DFT results

formula; symmetry; system; functional; remark; result
CoZnSnO4; Imma; neutral tin on the cobalt site (SnCo), supercell size: 28 atoms; r2SCAN; -; "mean outward relaxation of the nearest neighbours around the defect -0.031 Å; largest displacement of a host atom 0.108 Å"
Hf3PAs; Cmcm; -; r2SCAN; -; ΔE_f -0.91 eV per atom
Fe2Rh6B; Fm-3m; (111) surface, 4.5 Å film; r2SCAN; -; surface formation energy 2.16 J/m^2
Cu2PS4; I-42m; -; LDA; doubtful: it includes the strain energy of another functional's geometry; ΔE_f -0.34 eV per atom
Pt5Ga3; Pbam; -; PBEsol; -; θ_D^el 247.6 K
In4GaAl2N7; Cm; mercury dopant on an indium site (HgIn) (site 1 of 4), 1/8 substitution; r2SCAN+rVV10; doubtful: it includes the strain energy of another functional's geometry; energy of substitution 3.63 eV
Ti4NiBi2; I4/mcm; (100) face, 10.5 Å thick; r2SCAN; -; "⟨d_NN⟩ 2.604 Å; film thickness measured between the outermost atomic centers 9.111 Å; min. internuclear distance 2.389 Å"
VSnSe4; C2/m; ultrathin sheet, 2 monolayers; EV93; -; net magnetic moment μ 0.18 μB/atom
In3GaAs4; Cm; lead dopant on a gallium site (PbGa) (site 1 of 2), 1/6 substitution; HSE06; -; computed energy gap between occupied and unoccupied states 0.000 eV
Pb2SnS3; -; (100)-cut slab, t_film ≈ 8 Å, surface ∥ parent {110}_cubic; HSE06; -; computed VBM–CBM gap 1.73 eV
Pb4CdS3Se2; I4mm; (100) face, 8.4 Å thick; r2SCAN; -; VBM depth below vacuum 4.90 eV
MgTaGe; -; (001)-cut slab, ~14 Å thick, indexed on the ordered crystal's axes, outermost Mg replaced by Cd; PBEsol; -; E_vac − E_F 4.50 eV